Computed values

| Formula | Symmetry | Theory | Result | experiment |
|---|---|---|---|---|
| Tl2SnAs2S6 | P-3 | r2SCAN, averaged at 300 K | mean hole effective mass mh* 1.40 mₑ | - |
| potassium tellurate(IV) | P-3 | r2SCAN+rVV10, without spin-orbit coupling, averaged at 300 K | mean hole effective mass mh* 2.87 mₑ | - |
| LaCd2SbO6 | R3 | a calculation of effective masses (r2SCAN on HSE06's structure, without spin-orbit coupling) | mean hole effective mass mh* 4.16 mₑ; conduction-band density of states effective mass 0.34 mₑ; minimum directional electron effective mass 0.33 mₑ; largest principal value of the conduction-band effective mass tensor 0.36 mₑ; vertical energy gap from the conduction band edge to the next band up 2.88 eV; valence-band DOS effective mass 13.26 mₑ | - |
| aluminium tetraoxycarbide | Cm | r2SCAN, averaged at 300 K | mean hole effective mass mh* 5.43 mₑ | - |
| anti-Ruddlesden–Popper Ba4As2O | I4/mmm | r2SCAN, averaged at 300 K | mean hole effective mass mh* 0.48 mₑ | - |
| double perovskite Sr2ZnTeO6 | I4/m | a calculation of effective masses (r2SCAN on HSE06's structure, without spin-orbit coupling) | mean hole effective mass mh* 2.24 mₑ; conduction-band density of states effective mass 0.35 mₑ; minimum directional electron effective mass 0.33 mₑ; largest principal value of the conduction-band effective mass tensor 0.36 mₑ; vertical energy gap from the conduction band edge to the next band up 3.68 eV; valence-band DOS effective mass 3.89 mₑ | - |
| Cu2ZnSiSe4 | I-42m | r2SCAN, averaged at 300 K | mean hole effective mass mh* 0.72 mₑ | - |
| NaSnP | P63mc | r2SCAN, averaged at 300 K | mean hole effective mass mh* 0.485 mₑ | - |
| FeSnSe2 | Pmmn | r2SCAN, averaged at 300 K | mean hole effective mass mh* 0.18 mₑ | - |
| SrBeI4 | I41/a | r2SCAN+rVV10, averaged at 300 K | mean hole effective mass mh* 1.86 mₑ | - |
| zinc silicon nitride | Pmc21 | a calculation of effective masses (r2SCAN on HSE06's structure, without spin-orbit coupling) | mean hole effective mass mh* 1.24 mₑ; conduction-band density of states effective mass 0.33 mₑ; minimum directional electron effective mass 0.34 mₑ; largest principal value of the conduction-band effective mass tensor 0.34 mₑ; vertical energy gap from the conduction band edge to the next band up 2.13 eV; valence-band DOS effective mass 2.95 mₑ | - |
| delafossite AgScO2 | - | r2SCAN, averaged at 300 K | mean hole effective mass mh* 0.94 mₑ | - |
| NaSbSe2 | C2/c | r2SCAN+rVV10, averaged at 300 K | mean hole effective mass mh* 0.29 mₑ | - |
| wurtzite cadmium monosulfide | - | a calculation of effective masses (r2SCAN on HSE06+D3's structure, without spin-orbit coupling) | mean hole effective mass mh* 1.18 mₑ; conduction-band density of states effective mass 0.17 mₑ; minimum directional electron effective mass 0.16 mₑ; largest principal value of the conduction-band effective mass tensor 0.18 mₑ; vertical energy gap from the conduction band edge to the next band up 1.57 eV; valence-band DOS effective mass 1.84 mₑ | hole mass = 0.8 m_e (density-of-states), electron mass = 0.2 m_e (300 K) |
| Tl2PbMo2O8 | R-3m | r2SCAN, averaged at 300 K | mean hole effective mass mh* 2.23 mₑ | - |
| tungstyl chloride | Fmm2 | r2SCAN+rVV10, averaged at 300 K | mean hole effective mass mh* 2.19 mₑ | - |
| α-stannous sulfide | Pnma | r2SCAN, averaged at 300 K | mean hole effective mass mh* 0.73 mₑ | hole mass = 0.95 m_e (orthorhombic, density-of-states) |
| WSi2N4 | R3m | r2SCAN, averaged at 300 K | mean hole effective mass mh* 1.08 mₑ | - |
| BaCdTe2 | Pnma | r2SCAN, averaged at 300 K | mean hole effective mass mh* 0.66 mₑ | - |
| zinc carbodiimide | R-3m | a calculation of effective masses (r2SCAN on HSE06's structure, without spin-orbit coupling) | mean hole effective mass mh* 0.86 mₑ; conduction-band density of states effective mass 1.41 mₑ; minimum directional electron effective mass 0.51 mₑ; largest principal value of the conduction-band effective mass tensor 0.78 mₑ; vertical energy gap from the conduction band edge to the next band up 4.47 eV; valence-band DOS effective mass 7.73 mₑ | - |
| Mg2SbI | R-3m | r2SCAN+rVV10, averaged at 300 K | mean hole effective mass mh* 0.853 mₑ | - |
| BiGeSbO6 | P312 | r2SCAN, averaged at 300 K | mean hole effective mass mh* 0.66 mₑ | - |
| silicon diiodide | P-3m1 | r2SCAN+D4, averaged at 300 K | mean hole effective mass mh* 1.00 mₑ | - |
| KLi6BiO6 | R-3m | a calculation of effective masses (r2SCAN on HSE06's structure, without spin-orbit coupling) | mean hole effective mass mh* 1.63 mₑ; conduction-band density of states effective mass 0.55 mₑ; minimum directional electron effective mass 0.54 mₑ; largest principal value of the conduction-band effective mass tensor 0.64 mₑ; vertical energy gap from the conduction band edge to the next band up 4.34 eV; valence-band DOS effective mass 5.53 mₑ | - |